Calculated properties

an MFM capacitor at 0 V (ferroelectric: tetragonal P4mm PbTiO₃ (001), both electrodes: Au (001)) (16 cation planes thick, ending in TiO2 below and PbO above, fcc Au strained to fit the film, abrupt single-domain model, polarized toward the top interface, reached by spontaneous reversal from the opposite polarity, at the interface that the polarization points toward) was studied in r2SCAN+rVV10 (remark: not checked against measurements; the electrode is strained by up to 5.7%; the film reconstructed here), where its areal density of contacts between lead in the film and gold in the electrode equals 6.6 per nm², its shortest contact distance between film Pb and electrode Au atoms equals 2.80 angstrom and its mean interfacial bond length between film Pb and electrode Au equals 2.80 angstrom.